Relaxed structures from a DFT study of a free-standing (100) film of 8 cation layers cut from tetragonal (P42/nmc) Hf0.5Zr0.5O2; indexed on a 3.6 × 3.6 × 5.2 Å cell, Hf and Zr in alternate planes, 1×2 cell, bare

They can include metastable forms, forms that only their symmetry keeps from distorting, and reference structures, such as a clean host or a free molecule. Many lattices were held, and may come from another functional. Learned potentials proposed many of the starting structures, and made any amorphous part.

A film (16 Hf, 64 O and 16 Zr atoms), relaxed in r2SCAN+rVV10:
96
Lattice="5.1805 0 0 0 14.3203 0 0 0 27.7" pbc="T T F"
O 3.046 8.949 7.014
O 0.926 5.436 7.449
O 0.891 12.628 7.418
O 0.889 1.762 7.491
O 3.334 1.816 7.514
O 3.352 5.431 7.578
O 3.326 12.454 7.579
Zr 2.186 10.606 7.741
Hf 2.017 0.003 7.827
Zr 2.044 3.604 7.811
Hf 2.151 7.25 7.791
O 0.755 8.887 7.754
Hf 4.668 1.795 9.036
Zr 4.748 5.427 9.029
Zr 4.75 12.5 9
O 3.357 0.013 9.339
O 0.665 3.59 9.289
O 3.528 7.401 9.291
O 3.508 10.485 9.324
O 0.723 0.015 9.382
O 3.321 3.584 9.377
O 0.903 10.862 9.405
O 0.948 7.041 9.51
Hf 5.098 8.959 9.573
O 4.124 1.797 11.112
O 4.115 5.471 11.086
O 1.425 8.997 11.07
O 4.101 12.445 11.062
Zr 2.508 0.014 11.289
O 1.563 1.822 11.296
Hf 2.579 3.566 11.342
Zr 2.524 7.123 11.264
O 3.98 8.916 11.348
Hf 2.548 10.771 11.265
O 1.559 12.537 11.347
O 1.569 5.306 11.372
Hf 5.152 12.5 12.847
Zr 0.03 1.82 12.889
Hf 0.007 5.366 12.891
O 1.046 7.206 12.891
O 3.725 3.628 12.951
Zr 5.173 8.981 13.032
O 1.061 10.724 12.997
O 3.625 10.811 12.981
O 1.03 14.317 12.989
O 3.674 14.275 12.968
O 1.109 3.575 13.093
O 3.664 7.063 13.05
O 4.188 1.889 14.749
Hf 2.682 0.001 14.76
O 1.614 1.707 14.834
O 4.197 5.238 14.782
O 1.588 5.473 14.799
Hf 2.672 7.158 14.804
O 1.576 8.865 14.799
O 4.157 9.059 14.81
O 4.226 12.441 14.751
O 1.633 12.608 14.849
Zr 2.666 3.587 14.896
Zr 2.663 10.772 14.917
O 1.049 3.576 16.302
O 1.017 10.723 16.302
O 3.855 0.007 16.424
O 3.874 7.161 16.439
Hf 0.095 1.808 16.498
Zr 0.104 5.35 16.521
Zr 0.103 12.529 16.518
Hf 0.11 8.957 16.552
O 1.218 0.035 16.74
O 1.243 7.191 16.747
O 3.715 3.56 16.75
O 3.691 10.767 16.751
Zr 2.731 0.022 18.256
O 1.668 5.214 18.272
Zr 2.747 7.171 18.289
O 1.654 12.376 18.266
O 4.275 1.589 18.43
O 1.688 1.97 18.362
O 4.261 8.773 18.43
O 1.674 9.131 18.359
O 4.254 5.55 18.465
O 4.245 12.725 18.474
Hf 2.972 3.597 18.773
Hf 2.963 10.777 18.775
Zr 0.393 1.698 20.022
Hf 0.472 5.41 19.97
O 1.821 7.11 20.031
Zr 0.387 8.875 20.025
Hf 0.464 12.584 19.974
O 1.822 14.267 20.017
O 4.447 3.563 20.144
O 4.438 10.727 20.147
O 1.703 3.735 20.384
O 1.694 10.891 20.382
O 4.682 7.196 20.644
O 4.7 0.029 20.686

A film (16 Hf, 64 O and 16 Zr atoms), relaxed in r2SCAN+rVV10:
96
Lattice="5.1805 0 0 0 14.3203 0 0 0 27.7" pbc="T T F"
O 2.908 8.952 6.984
O 0.738 1.769 7.432
O 0.782 5.441 7.395
O 0.76 12.601 7.373
O 3.179 1.809 7.451
O 3.204 5.449 7.523
O 3.19 12.474 7.527
O 0.609 8.919 7.694
Zr 2.039 10.619 7.695
Hf 1.873 0.008 7.781
Zr 1.881 3.602 7.76
Hf 2.005 7.257 7.75
Zr 4.609 12.512 8.945
Hf 4.509 1.801 8.97
Zr 4.598 5.432 8.966
O 0.476 3.593 9.211
O 0.545 0.022 9.3
O 3.195 0.027 9.303
O 3.132 3.578 9.332
O 3.37 7.404 9.266
O 3.371 10.499 9.27
O 0.773 7.057 9.438
O 0.775 10.863 9.382
Hf 4.954 8.961 9.509
O 3.972 5.427 11.039
O 1.297 8.988 11.022
O 3.967 12.45 11.01
O 4.004 1.831 11.072
O 1.451 1.821 11.235
Hf 2.417 10.781 11.204
Zr 2.416 0.026 11.285
Hf 2.463 3.579 11.339
O 1.432 5.32 11.283
Zr 2.403 7.121 11.251
O 3.85 8.958 11.303
O 1.439 12.554 11.271
Zr 5.124 1.798 12.81
Hf 5.065 5.383 12.799
O 0.899 7.196 12.85
Hf 5.057 12.545 12.756
Zr 5.094 8.961 12.927
O 0.976 10.734 12.921
O 3.573 10.838 12.946
O 3.559 14.282 12.928
O 0.961 3.591 12.979
O 3.61 3.64 12.979
O 3.488 7.053 12.992
O 0.936 14.313 12.956
O 4.147 1.739 14.72
O 1.615 1.79 14.721
O 1.642 5.388 14.744
O 4.272 12.647 14.707
O 4.2 5.419 14.771
O 4.189 8.862 14.753
O 1.605 8.966 14.778
Zr 2.667 10.74 14.77
O 1.68 12.504 14.849
Zr 2.634 3.582 14.89
Hf 2.703 7.155 14.943
Hf 2.692 14.318 14.9
O 1.144 0.061 16.415
Hf 0.113 1.801 16.361
Zr 0.163 5.355 16.414
O 1.141 7.146 16.428
O 3.909 10.742 16.396
Zr 0.175 12.579 16.449
O 1.126 3.559 16.464
Hf 0.162 8.919 16.496
O 3.753 3.549 16.627
O 3.792 7.251 16.69
O 1.281 10.712 16.676
O 3.785 14.273 16.659
Hf 2.803 10.739 18.189
O 1.801 8.837 18.317
O 1.802 12.643 18.259
O 4.621 1.802 18.365
O 2.032 5.358 18.4
O 4.563 5.353 18.396
O 4.385 9.201 18.429
O 4.386 12.295 18.432
O 2.096 1.787 18.486
Hf 3.246 3.579 18.728
Zr 3.157 14.268 18.732
Zr 3.147 7.189 18.755
Zr 0.691 1.777 19.938
Hf 0.703 5.372 19.919
Hf 0.57 12.443 19.948
Zr 0.536 9.082 20.004
O 1.966 10.782 20.003
O 4.574 3.57 20.248
O 4.564 7.227 20.173
O 4.551 14.252 20.173
O 1.836 3.611 20.266
O 1.813 7.099 20.325
O 1.793 14.258 20.303
O 4.849 10.748 20.716
